Computed values

- RbKPtTe2 (Imm2): DFT-HSE06 calculated max. energy gap near E_F 1.626 eV, calculated electronic gap between occupied and empty levels 1.626 eV
- Ni₃Ti₅(110) surface (P4/mmm), 4.2 Å slab: DFT-PBEsol work function φ 3.95 eV
- Ge₄K₂Rb₅SrZn₄ (P1), middle dopant–dopant configuration: DFT-PBEsol (remark: doubtful: the reference from which the result counts may be unsound) E_int of the pair (< 0 for attraction) -0.152 eV
- Ga2GeO5 (Pnnm), Be substituting for Ge, 1 in 4: DD-PBE0 calculated max. energy gap near E_F 2.072 eV, calculated electronic gap between occupied and empty levels 2.008 eV, net spin magnetisation per cell 2 μB, highest spin magnetic moment among all atomic sites 0.805 μB
- CuFrO (Cmcm): DFT-r2SCAN cell volume per atom 27.1 A^3/atom
- Mg2InBi (Pmmn), Hg substituting for In, 1 in 8: DFT-r2SCAN (remark: doubtful: the k-mesh, or the interpolation on it, may be too coarse) relative change in mean atomic volume -0.492 %
- Cd₂Hg₃STe₄(010) surface (Cm), 9.0 Å slab: r2SCAN+D4 (remark: doubtful: it includes the strain energy of another functional's geometry) surface formation energy 0.26 J m-2
- TaMoSi2C4 (P3m1), (11-20) surface, 7.8 Å film: TM (remark: doubtful: it includes the strain energy of another functional's geometry) surface formation energy 2.29 J m-2
- HfN₈Zr₇ (P6̄m2), O_N (site 1 of 4), 12.5% O-doped: DFT-HSE06 density of states N(E) averaged over approximately E_F ± 0.4 eV 0.222 states/eV per atom
- Pt₂Se₅TeZr (Cm), freestanding sheet, 2 layers thick: rVV10 calculated band gap 0.49 eV
- Al₆BP₇ (R3m), V_P (q = 0) (site 4 of 7), 56-atom supercell: DFT-HSE06 (remark: doubtful) calculated max. energy gap near E_F 0.674 eV, net spin magnetisation per cell 0.500 μB, highest spin magnetic moment among all atomic sites 0.048 μB
- tetragonal AlPt₃ (P4/mbm), Hf_Al, 1-in-8 replacement: OFR2 density of states N(E) averaged over approximately E_F ± 0.4 eV 0.564 states/eV per atom
- NiPd₂Sn₄(112̄0) surface (R3̄m), 10.5 Å slab: DFT-r2SCAN calculated band gap 0.00 eV
- Hf₃NZn₃ (Fd3̄m), Ta_Hf, 1-in-12 replacement: PET-OMAD-S (machine-learned potential) ΔE_sub 0.60 eV
- Au₃Ga₆Sr₂ (P31m), Auᵢ (q = 0), 33-atom supercell: v2-sregTM density of states N(E) averaged over approximately E_F ± 0.4 eV 0.406 states/eV per atom
- CuLuO₃ (Pnma), S_O (next to 2 Cu), 1-in-24 replacement: DFT-r2SCAN unit cell dimension a 6.091 angstrom, length of lattice vector b 7.008 angstrom, c-axis lattice parameter 5.211 angstrom, doped-site bond distance d_avg, averaged over the 2 nearest neighbours 2.102 angstrom, relative change in mean atomic volume 2.879 %
- GaAlSeS (P3m1), sheet, 2 layers: N12-SX calculated band gap 2.31 eV
- O₇ScTi₂Y (C2), N_O (site 3 of 4), 14.3% N-doped: revPBE0 calculated electronic gap between occupied and empty levels 2.835 eV, net spin magnetisation per cell 1 μB, highest spin magnetic moment among all atomic sites 0.569 μB
- Na2PtSe2 (Cmc21), (100) surface, 7.4 Å film: DFT-r2SCAN E_vac − E_VBM 4.16 eV
- Cs₂I₆Po(111) surface (Fm3̄m), 13.5 Å slab: DFT-HSE06 EA 3.86 eV
- Y2CN2O2 (P-3m1), Se substituting for N, 1 in 18: DFT-r2SCAN net spin magnetisation per cell 1 μB, highest spin magnetic moment among all atomic sites 0.189 μB
- HfSb₂ (hafnium diantimonide) (P4/nmm), V_Sb (q = 0) (5-fold site), 24-atom supercell: DFT-HSE06 density of states N(E) averaged over approximately E_F ± 0.4 eV 0.315 states/eV per atom
- BaCrO₄Sr(010) surface (P2₁/m), 5.8 Å slab: DFT-PBEsol net magnetization 0.29 μB per atom
- AgCo₄Hf (F4̄3m), Pb_Ag, 1-in-4 replacement: vdW-DF-cx density of states N(E) averaged over approximately E_F ± 0.4 eV 1.296 states/eV per atom, spin polarisation in the vicinity of the Fermi level -54.29 %, net spin magnetisation per cell 17.54 μB, highest spin magnetic moment among all atomic sites 1.231 μB